Simulation summary

compound; symmetry; case; method; remark; result
1T-PtSe2; P-3m1; -; vdW-DF-C09; -; electronic density of states near the Fermi level (within about 0.4 eV) 0.258 states/eV per atom
hexagonal Y6RuSb2; P-62m; -; PET-MAD-S 1.6 (machine-learned potential); -; "stiffness matrix element C44 43.13 GPa; ν (Hill average) 0.263; polycrystalline P-wave velocity 4.160 km/s; polycrystalline shear wave velocity 2.359 km/s; Debye temperature from elastic constants 259.3 K"
monoclinic TiPt2Zn2(0 0 1) surface; C2/m; film 8.8 angstroms in thickness; PBEsol; -; calculated band gap 0.00 eV
Ba3Zn2Ge4; -; slab model of the (110) surface, ~8 Å thick, indexed on the ordered crystal's axes; HSE12s; -; calculated band gap 0.00 eV
trigonal Zr4Sn2CN; P-3m1; point defect V_Zr[0] (next to 3 N), 32-atom simulation cell, with respect to the elemental phases; HSE06; doubtful: it includes the strain energy of another functional's geometry; defect formation enthalpy ΔHf 2.70 eV
rhombohedral Pd2CuIn4(10-11) surface; R-3m; film 7.3 angstroms in thickness; PBEsol; -; electronic density of states near the Fermi level (within about 0.2 eV) 0.443 states/eV per atom
Pd13Pt2Au18; P1; close pair; r2SCAN; doubtful: it includes the strain energy of another functional's geometry; pair interaction energy (negative = attractive) 0.045 eV
tetragonal Sr2Ir4AlGe3; P-4m2; point defect V_Ge[0] (4-fold site), 30-site supercell; r2SCAN+SOC; -; electronic density of states near the Fermi level (within about 0.4 eV) 0.391 states/eV per atom
monoclinic Ag4TeSeS4; Cm; -; BEEF-vdW; doubtful: it includes the strain energy of another functional's geometry; formation energy per atom 0.00 eV per atom
FeNi3P2; C2/c; neutral Ni vacancy (6-fold site), 24-atom cell; PBEsol; doubtful: the result may have an error that comes from the set-up or the analysis; average nearest-neighbor outward relaxation at the defect site -0.096 Å
tetragonal Pt3Au12Ag; P4/mmm; point defect Zn_Au (site 4 of 5), substituted fraction x = 1/24; r2SCAN; -; electronic density of states near the Fermi level (within about 0.4 eV) 0.304 states/eV per atom
tetragonal Au5AgGa; P4/mmm; point defect V_Ag[0], 28-atom simulation cell, with respect to the elemental phases; HSE06; doubtful: it includes the strain energy of another functional's geometry; defect formation enthalpy ΔHf 0.69 eV
orthorhombic MgGaAlO4; Imma; -; vdW-DF-cx; -; atomic volume 10.3 Å³ per atom
tetragonal HgInCl; I4/mmm; -; rVV10; -; electronic density of states near the Fermi level (within about 0.4 eV) 0.084 states/eV per atom
rhombohedral lead hafnate (PbHfO3); R-3; (11-20) facet, film 11.3 angstroms in thickness; rev-vdW-DF2; doubtful: it includes the strain energy of another functional's geometry; surface energy γ 0.96 J m-2
D019 WCo3; P6_3/mmc; -; PBEsol+SOC; -; "electronic density of states near the Fermi level (within about 0.4 eV) 0.841 states/eV per atom; maximum spin magnetic moment on a single atom 0.315 Bohr magnetons; max. abs. orbital moment on a single atom 0.012 Bohr magnetons"
Mg2AgInS4; Cm; (010) surface, 10.1 Å film; PBEsol; -; CBM depth below vacuum 4.30 eV
monoclinic SnSi2; P2/m; point defect H_i[0], 24-site supercell; r2SCAN; -; largest atomic shift in the host crystal 0.634 Å
monoclinic Ba4GeTeBr2; P2/m; -; HSE06; -; calculated band gap 0.56 eV
Cd2Hg2SeTe3; Pmm2; neutral Te vacancy (site 2 of 2), 32-atom cell, from the pure elements; SevenNet-0 (machine-learned potential); -; defect formation enthalpy ΔHf 1.46 eV
AgBrCl; Cm; sheet, 1 layer; r2SCAN+D3(BJ); -; electronic density of states near the Fermi level (within about 0.2 eV) 0.988 states/eV per atom
tetragonal AgIn2AsSe2(1 0 0) surface; I-4m2; film 8.5 angstroms in thickness; PBEsol; -; work function φ 4.69 eV
orthorhombic Sr5Au2Ga; Fmmm; point defect V_Sr[0] (4-fold site), 32-site supercell; r2SCAN+D3(BJ)-ATM; -; electronic density of states near the Fermi level (within about 0.4 eV) 0.696 states/eV per atom
cubic Ir2Si(1 1 0) surface; Fm-3m; film 11.9 angstroms in thickness; HSEsol; doubtful; electronic density of states near the Fermi level (within about 0.2 eV) 0.455 states/eV per atom